First-principles data

formula & space group & system & method & remark & result \\
\hline
Ag$_{2}$ZnSiO$_{4}$ & I$\bar{4}$2m & - & LDA+U+SOC & - & computed smallest direct gap 0.643 eV \\
Al3Ga2N4P & Imm2 & - & hybrid DFT (HSE06) & - & bulk modulus 169 GPa \\
intermetallic Pd$_{2}$Ni & I4/mmm & +2% uniaxial strain along [001] & DFT (PBEsol) & - & magnetic moment 0.5 μB/atom \\
intermetallic Pt$_{4}$Mg$_{3}$In$_{5}$ & P$\bar{4}$3m & - & PET-OMat-S (machine-learned potential) & - & volume 22 Å³/atom \\
ordered Si$_{0.75}$Sn$_{0.25}$ & I4/mmm & - & hybrid DFT (HSE06) & - & computed band gap 0.0 eV \\
AlSeH & P1 & on the lattice of GaSeH & rVV10 & - & mean distance to the nearest neighbour 1.913 Å; mean distance from the Al site to its 4 nearest neighbours 2.516 Å \\
MgZn$_{4}$S$_{3}$Te$_{2}$ & Imm2 & - & vdW-DF-C09 & - & hole mass (harmonic mean over directions) 0.597 m_e \\
SnSSe & P2$_{1}$/m & - & r2SCAN+rVV10 & without LO-TO splitting & highest zone-center phonon 313 cm-1 \\